Calculations on Te4Se5 (P1) (P1 chemical order, 67% hetero-pairs) with PBEsol yield a configurational energy relative to the ordered P1 structure containing 89% unlike pairs of 10.79 meV/atom.